First-principles data

B2GaAl2N5 in I-4m2, tetragonal; GGA-PBEsol; elastic Debye temperature θD 999.2 K
Al5N3PAs in Imm2; PET-OMAD-S (machine-learned potential); elastic Debye temperature θD 559.9 K
ordered ZnSe0.5Te0.5 in Pmmn, orthorhombic; GGA-PBEsol; elastic Debye temperature θD 269.1 K
InGa2Sb3 in Pmm2, orthorhombic; PET-MAD-S 1.6 (machine-learned potential); elastic Debye temperature θD 226.2 K
CuGaAl2 in Cmcm, orthorhombic; GGA-PBEsol; elastic Debye temperature θD 322.3 K
TiCoAl2 in P4/mmm, tetragonal; GGA-PBEsol; elastic Debye temperature θD 593.4 K
FrK3Br4 in Cmmm, orthorhombic; HISS+SOC; elastic Debye temperature θD 139.4 K
Rb2NaInI2Cl2 in P2/m, monoclinic; PET-MAD-S 1.6 (machine-learned potential); elastic Debye temperature θD 138.6 K
Fe2Bi2O7 in C2/m, monoclinic; GGA-PBEsol; elastic Debye temperature θD 256.5 K; near-Fermi-level density of states (DOS, window half-width ≈ 0.4 eV) 0.242 states/eV per atom; DOS spin polarization near EF 72.57 %
lutetium monotelluride (LuTe) in P-6m2, hexagonal; r2SCAN meta-GGA; elastic Debye temperature θD 236.6 K
Ti2AgCu in P4mm, tetragonal; GGA-PBEsol; elastic Debye temperature θD 390.5 K
CsSbS2 in R-3m, rhombohedral; GGA-PBEsol; elastic Debye temperature θD 246.6 K